InSe, freestanding sheet by hybrid DFT (HSE06) -> ionization energy 6.55 eV
InScSTe<sub>2</sub>, freestanding sheet by PBE+D3(BJ) -> formation energy -0.85 eV per atom
ScSbSe2Te, sheet, two layers, turned 180°, Te over Se by HSE03 (remark: doubtful: the smearing may have much effect on the result) -> ionization energy 3.97 eV
TaNb<sub>5</sub>N<sub>6</sub> [P-62m, #189] by DFT-PBEsol -> formation energy -1.35 eV per atom
TaVNbCN<sub>2</sub> [Amm2, #38], (2,2) superlattice by DFT (r2SCAN) -> density of states within about 0.4 eV of the Fermi level 0.281 states/eV per atom
MgZnSn<sub>2</sub>Se<sub>4</sub> [Pm, #6], (1,1) superlattice by DFT-PBEsol -> mean distance from Zn to its 4 nearest neighbours 2.484 Å, mean distance from Mg to its 4 nearest neighbours 2.587 Å
SnZnTe<sub>2</sub>, freestanding sheet by PBE+D3(BJ) -> formation energy -0.10 eV per atom
AlBNAs [P3m1, #156] by mBJ -> hole mass (harmonic mean over directions) 0.332 m_e
CsRbSnCl<sub>6</sub> [R-3m, #166], (2,2) superlattice by DFT (LDA) -> electron effective mass 0.48 electron masses
In<sub>2</sub>GaSe<sub>4</sub>, freestanding sheet by PBE+D3(BJ) -> formation energy -0.40 eV per atom
Sc<sub>2</sub>SeTe<sub>2</sub>, freestanding sheet, two monolayers in the same orientation, tellurium above tellurium by HSE03 -> theoretical band gap 0.96 eV
SnS<sub>2</sub>, freestanding sheet, bilayer, 180° twist, S on top of S by HSE06@PBE -> electron affinity 5.06 eV